First-principles data

| crystal | space group | case | functional | energy to give off solid Cs [eV per Cs atom] | mass of cesium liberated in step 1 relative to initial sample mass [%] |
|---|---|---|---|---|---|
| TiCsF4 | Imma, No. 74 | species: Cs | DFT (r2SCAN) | 2.37 | 17.3 |